Calculated properties

| crystal | space group | method | electron effective mass m* [m₀] |
|---|---|---|---|
| LaTeF | P63/mmc | PBEsol | 0.26 |